Computed values

At the PET-OMAD-S+D3(BJ) (machine-learned potential) level, ZrSeS4 in P2/m shows a bulk elastic modulus of 46 GPa.